compound  space group  functional  ΔE<sub>f</sub> [eV/atom]
Sn2S3Se  P21/m  rev-vdW-DF2  -0.46